DFT results

1. Mg3FeO4 (Cmmm, no. 65): HSE06 hybrid DFT (remark: not the ground state) heat of formation -2.47 eV per atom
2. Rb2GeBr3Cl2I (P1, no. 1), Cm-ordered, unlike-pair fraction 40%: PBE0 (remark: doubtful: it includes the strain energy of another functional's geometry) total energy with respect to the Cm configuration with 60% unlike-atom pairs 4.229 meV atom⁻¹